Calculated properties

Sm3Rh (space group Pnma) by DFT-r2SCAN -> site moments without 4f moments (Rh) 0.03 μB
Tb6FeSb2 (space group P-62m) by r²SCAN+rVV10 -> site moments without 4f moments (Fe) -2.67 μB
MnPmCsBr<sub>6</sub> (space group P312) by r²SCAN+U+rVV10 -> site moments without 4f moments (Mn) 4.57 μB
PuNdSbI<sub>2</sub> (space group P3m1) by r²SCAN+rVV10 -> site moments without 4f moments (Pu) 5.23 μB, site moments without 4f moments (Sb) -0.06 μB
TlCdPr (space group P6<sub>3</sub>/mmc) by DFT-r2SCAN -> site moments without 4f moments (Pr) 0.14 μB
tetragonal Fe₂Si₂Tb (space group I4/mmm) by DFT-r2SCAN -> site moments without 4f moments (Fe) 2.61 μB, site moments without 4f moments (Si) -0.06 μB
quadruple perovskite Mn<sub>4</sub>Cu<sub>3</sub>PrO<sub>12</sub> (space group Im-3) by r²SCAN+U -> site moments without 4f moments (Cu) -0.65 μB, site moments without 4f moments (Mn) 2.90 μB, site moments without 4f moments (O) -0.10 μB
Rb4Pr3NpS8 (space group R-3m) by r²SCAN+rVV10 -> site moments without 4f moments (Np) 3.65 μB
Cd<sub>2</sub>Sm (space group P6/mmm) by DFT-r2SCAN -> site moments without 4f moments (Sm) 0.12 μB
Cs3Pm3PaS8 (space group R-3m) by r²SCAN+rVV10 -> site moments without 4f moments (Pa) 0.90 μB
ZrHoSb (space group I4/mmm) by r²SCAN+rVV10 -> site moments without 4f moments (Ho) 0.04 μB, site moments without 4f moments (Zr) 0.04 μB
PuSm<sub>2</sub>Sr<sub>3</sub>N<sub>6</sub> (space group C2/m) by DFT-r2SCAN -> site moments without 4f moments (Pu) 2.43 μB
OsTm<sub>2</sub>Ba<sub>3</sub>O<sub>9</sub> (space group P-3m1) by DFT-r2SCAN -> site moments without 4f moments (Os) 0.90 μB
Rh<sub>3</sub>PrB (space group Pm-3m) by DFT-r2SCAN -> site moments without 4f moments (Rh) 0.22 μB
TmFe6Ga6 (space group Immm) by DFT-r2SCAN -> site moments without 4f moments (Tm) -0.15 μB
CdNi<sub>4</sub>Pr (space group F-43m) by DFT-r2SCAN -> site moments without 4f moments (Pr) -0.05 μB, site moments without 4f moments (Ni) 0.25 μB